We ran r2SCAN molecular dynamics on one impact of a neutral 50 eV Ar atom on β-Si3N4(0001) with 6.0 F and 6.0 NH per nm² (incident along the normal, on a line that passes 0.15 Å from H 0.7 Å above the top and 0.52 Å from N 0.2 Å below the top, slab at 0 K, depths below the host's highest atom, negative above it) (remark: one trajectory, not a mean) and found that its distance of the incident particle from the nearest target atom 0.8 fs into the simulation is 2.96 angstrom, its distance of the incident particle from the nearest target atom 5 fs into the simulation is 2.31 angstrom, its distance of the incident particle from the nearest target atom 9.2 fs into the simulation is 1.68 angstrom, its distance of the incident particle from the nearest target atom 13.5 fs into the simulation is 1.26 angstrom, its distance of the incident particle from the nearest target atom 16.7 fs into the simulation is 1.45 angstrom and its distance of the incident particle from the nearest target atom 18.3 fs into the simulation is 1.65 angstrom. When one impact of a neutral 50 eV Ar atom on Mo(110), with half a layer of O in threefold hollows (2×1) (incident at 75° from the normal, on a line that passes 1.77 Å from O 1.1 Å above the top and 0.94 Å from O 1.1 Å above the top, slab at 0 K, depths below the host's highest atom, negative above it) is calculated with r2SCAN molecular dynamics (remark: one trajectory, not a mean), the distance of the incident particle from the nearest target atom 25.9 fs into the simulation is 2.99 angstrom, the distance of the incident particle from the nearest target atom 30.1 fs into the simulation is 2.50 angstrom, the distance of the incident particle from the nearest target atom 60 fs into the simulation is 2.60 angstrom, the distance of the incident particle from the nearest target atom 71.3 fs into the simulation is 1.84 angstrom, the distance of the incident particle from the nearest target atom 86.7 fs into the simulation is 2.60 angstrom and the distance of the incident particle from the nearest target atom 122.5 fs into the simulation is 2.93 angstrom. When one impact of a neutral 50 eV Ar atom on F-modified Si(100) (13.5 F nm⁻² added to the bare p(2×2) buckled-dimer reconstruction) (polar angle 30° from the surface normal, flight line 1.53 Å from F 1.0 Å over the top and 1.74 Å from F 0.9 Å over the top, slab temperature 0 K, depth = distance below the highest host atom, negative if above) is calculated with r2SCAN molecular dynamics (remark: one trajectory, not a mean), the distance of the incident particle from the nearest target atom 0.8 fs into the simulation is 3.24 angstrom, the distance of the incident particle from the nearest target atom 5 fs into the simulation is 2.68 angstrom, the distance of the incident particle from the nearest target atom 9.2 fs into the simulation is 2.19 angstrom, the distance of the incident particle from the nearest target atom 13.5 fs into the simulation is 1.83 angstrom, the distance of the incident particle from the nearest target atom 17.9 fs into the simulation is 1.77 angstrom and the distance of the incident particle from the nearest target atom 22.3 fs into the simulation is 2.02 angstrom.